| Compound | Symmetry | System | Theory | Remark | Result |
|---|---|---|---|---|---|
| Ta3NbMn2 | - | (110) film, about 9 Å thick ({110} on the underlying cubic axes), with Re for the outermost Mn | PBEsol | - | work function 4.74 eV |
| LaInO | P4/nmm | - | HSE06 | doubtful: it includes the strain energy of another functional's geometry | energy of formation -2.18 eV/atom |